Simulation summary

When a Pt2Ga3/ZnO(0001) Schottky contact is calculated with r2SCAN with HSE06 band edges (remark: this method failed its lab check), the n-type Schottky barrier height is 0.22 eV and the p-type Schottky barrier height is 2.28 eV.

When an antimonene/MoS2 heterobilayer is calculated with r2SCAN+rVV10 with HSE06 band edges, the CBM of antimonene relative to MoS2 is 0.691 eV.

We ran r2SCAN with HSE06 band edges on a Pt2Si/Si(001) Schottky contact, with Al segregated at the interface (remark: this method failed its lab check) and found that its n-type Schottky barrier height is 0.61 eV and its p-type Schottky barrier height is 0.51 eV.

We ran r²SCAN on a CaSi/AlGaAs2(110) Schottky contact and found that its specific interfacial energy is -0.83 J/m^2.